DFT results

Within r2SCAN and HSE06, PdZnCuF$_6$ [P-31c, #163] is found to have a strongest infrared line of 357 cm-1, a strongest infrared line's intensity of 1228 km/mol, a total infrared intensity of 2095 km/mol and a highest polar longitudinal frequency of 495 cm-1. PbCsPO$_4$ [Pnma, #62] was studied in r2SCAN meta-GGA, where its strongest infrared line equals 958 cm-1, its strongest infrared line's intensity equals 1215 km/mol, its total infrared intensity equals 4110 km/mol and its highest polar longitudinal frequency equals 1087 cm-1. calcium gluconate (C$_{12}$H$_{22}$CaO$_{14}$) [C2, #5] was studied in r2SCAN+rVV10 and r2SCAN, where its strongest infrared line equals 2994 cm-1, its strongest infrared line's intensity equals 3682 km/mol, its total infrared intensity equals 27823 km/mol and its highest polar longitudinal frequency equals 3496 cm-1. Within r2SCAN+rVV10 and r2SCAN, olivine-type Ca$_2$SiSe$_4$ is found to have a strongest infrared line of 436 cm-1, a strongest infrared line's intensity of 369 km/mol, a total infrared intensity of 2081 km/mol and a highest polar longitudinal frequency of 462 cm-1. Within r2SCAN+rVV10 and r2SCAN, alpha-beryllium chloride is found to have a strongest infrared line of 490 cm-1, a strongest infrared line's intensity of 624 km/mol, a total infrared intensity of 1079 km/mol and a highest polar longitudinal frequency of 653 cm-1. Within r2SCAN meta-GGA, lead perrhenate (PbRe$_2$O$_8$) [P31m, #157] is found to have a strongest infrared line of 883 cm-1, a strongest infrared line's intensity of 2766 km/mol, a total infrared intensity of 6411 km/mol and a highest polar longitudinal frequency of 1015 cm-1. HgAs2O6 [P-31m] was studied in r2SCAN meta-GGA, where its strongest infrared line equals 522 cm-1, its strongest infrared line's intensity equals 3314 km/mol, its total infrared intensity equals 6385 km/mol and its highest polar longitudinal frequency equals 751 cm-1. Within r2SCAN meta-GGA, Sm$_4$N$_2$S$_3$ [C2/m, #12] is found to have a strongest infrared line of 561 cm-1, a strongest infrared line's intensity of 3042 km/mol, a total infrared intensity of 8939 km/mol and a highest polar longitudinal frequency of 672 cm-1. Ga(SO4)F [C2/c] was studied in r2SCAN meta-GGA, where its strongest infrared line equals 1142 cm-1, its strongest infrared line's intensity equals 1234 km/mol, its total infrared intensity equals 4453 km/mol and its highest polar longitudinal frequency equals 1271 cm-1. ThLa$_2$S$_5$ [Pnma, #62] was studied in r2SCAN meta-GGA, where its strongest infrared line equals 180 cm-1, its strongest infrared line's intensity equals 867 km/mol, its total infrared intensity equals 4612 km/mol and its highest polar longitudinal frequency equals 337 cm-1. Within r2SCAN+rVV10 and r2SCAN, MgZnSnSe4 [I-4] is found to have a strongest infrared line of 266 cm-1, a strongest infrared line's intensity of 499 km/mol, a total infrared intensity of 1406 km/mol and a highest polar longitudinal frequency of 316 cm-1. Within r2SCAN meta-GGA, lanthanum gallate (LaGaO$_3$) [Imma, #74] is found to have a strongest infrared line of 299 cm-1, a strongest infrared line's intensity of 852 km/mol, a total infrared intensity of 4433 km/mol and a highest polar longitudinal frequency of 669 cm-1. C3H5NO2SZn [P212121] was studied in r2SCAN+rVV10 and r2SCAN, where its strongest infrared line equals 1555 cm-1, its strongest infrared line's intensity equals 440 km/mol, its total infrared intensity equals 2864 km/mol and its highest polar longitudinal frequency equals 3539 cm-1. Within r2SCAN meta-GGA, strontium stannate (SrSnO$_3$) [R-3c, #167] is found to have a strongest infrared line of 319 cm-1, a strongest infrared line's intensity of 1023 km/mol, a total infrared intensity of 3684 km/mol and a highest polar longitudinal frequency of 745 cm-1. Sb$_2$Se$_2$S [R3m, #160] was studied in r2SCAN+rVV10 and r2SCAN, where its strongest infrared line equals 67 cm-1, its strongest infrared line's intensity equals 3372 km/mol, its total infrared intensity equals 5040 km/mol and its highest polar longitudinal frequency equals 260 cm-1. Within r2SCAN+rVV10 and r2SCAN, C$_7$H$_5$NdO$_7$S [P-1, #2] is found to have a strongest infrared line of 3519 cm-1, a strongest infrared line's intensity of 1549 km/mol, a total infrared intensity of 12276 km/mol and a highest polar longitudinal frequency of 3566 cm-1. Within r2SCAN meta-GGA, NaCu2NbS4 [Ama2] is found to have a strongest infrared line of 457 cm-1, a strongest infrared line's intensity of 209 km/mol, a total infrared intensity of 1102 km/mol and a highest polar longitudinal frequency of 471 cm-1. AuAg$_5$F$_8$ [I-4, #82] was studied in r2SCAN meta-GGA, where its strongest infrared line equals 529 cm-1, its strongest infrared line's intensity equals 620 km/mol, its total infrared intensity equals 2090 km/mol and its highest polar longitudinal frequency equals 544 cm-1. Within r2SCAN+rVV10 and r2SCAN, TiZr$_3$S$_8$ [R-3m, #166] is found to have a strongest infrared line of 140 cm-1, a strongest infrared line's intensity of 6440 km/mol, a total infrared intensity of 11862 km/mol and a highest polar longitudinal frequency of 359 cm-1. ScPSe2S2 [P-1] was studied in r2SCAN+rVV10 and r2SCAN, where its strongest infrared line equals 448 cm-1, its strongest infrared line's intensity equals 427 km/mol, its total infrared intensity equals 2003 km/mol and its highest polar longitudinal frequency equals 551 cm-1. Within r2SCAN meta-GGA, ZnCa$_5$O$_6$ [C2/m, #12] is found to have a strongest infrared line of 266 cm-1, a strongest infrared line's intensity of 1590 km/mol, a total infrared intensity of 8370 km/mol and a highest polar longitudinal frequency of 575 cm-1. PbO [Pnma] was studied in r2SCAN+rVV10 and r2SCAN, where its strongest infrared line equals 155 cm-1, its strongest infrared line's intensity equals 784 km/mol, its total infrared intensity equals 1862 km/mol and its highest polar longitudinal frequency equals 534 cm-1. Within r2SCAN+rVV10 and r2SCAN, AuLaBaTe$_2$Se [Cmcm, #63] is found to have a strongest infrared line of 123 cm-1, a strongest infrared line's intensity of 260 km/mol, a total infrared intensity of 1095 km/mol and a highest polar longitudinal frequency of 179 cm-1. Ca3SbP [Pmmn] was studied in r2SCAN+rVV10 and r2SCAN, where its strongest infrared line equals 226 cm-1, its strongest infrared line's intensity equals 660 km/mol, its total infrared intensity equals 2363 km/mol and its highest polar longitudinal frequency equals 317 cm-1. Within r2SCAN meta-GGA, γ-CaP2O6 [Cc] is found to have a strongest infrared line of 998 cm-1, a strongest infrared line's intensity of 531 km/mol, a total infrared intensity of 6152 km/mol and a highest polar longitudinal frequency of 1330 cm-1. Within r2SCAN meta-GGA, NbNa$_5$O$_5$ [C2/c, #15] is found to have a strongest infrared line of 601 cm-1, a strongest infrared line's intensity of 1064 km/mol, a total infrared intensity of 5378 km/mol and a highest polar longitudinal frequency of 751 cm-1. 4H-cadmium bromide was studied in r2SCAN+rVV10 and r2SCAN, where its strongest infrared line equals 113 cm-1, its strongest infrared line's intensity equals 218 km/mol, its total infrared intensity equals 258 km/mol and its highest polar longitudinal frequency equals 183 cm-1. cesium tetrafluoroaurate (CsAuF$_4$) [Immm, #71] was studied in r2SCAN meta-GGA, where its strongest infrared line equals 576 cm-1, its strongest infrared line's intensity equals 318 km/mol, its total infrared intensity equals 808 km/mol and its highest polar longitudinal frequency equals 627 cm-1. InYS$_3$ [Ama2, #40] was studied in r2SCAN+rVV10 and r2SCAN, where its strongest infrared line equals 231 cm-1, its strongest infrared line's intensity equals 381 km/mol, its total infrared intensity equals 2011 km/mol and its highest polar longitudinal frequency equals 388 cm-1. Within r2SCAN meta-GGA, SnAuLa$_3$S$_7$ [P6$_3$, #173] is found to have a strongest infrared line of 182 cm-1, a strongest infrared line's intensity of 1491 km/mol, a total infrared intensity of 5038 km/mol and a highest polar longitudinal frequency of 396 cm-1. Within r2SCAN meta-GGA, SrBa$_2$B$_6$O$_{12}$ [R-3c, #167] is found to have a strongest infrared line of 1250 cm-1, a strongest infrared line's intensity of 6004 km/mol, a total infrared intensity of 15916 km/mol and a highest polar longitudinal frequency of 1516 cm-1. Within r2SCAN+rVV10 and r2SCAN, orthorhombic zinc chloride is found to have a strongest infrared line of 268 cm-1, a strongest infrared line's intensity of 92.3 km/mol, a total infrared intensity of 377 km/mol and a highest polar longitudinal frequency of 329 cm-1.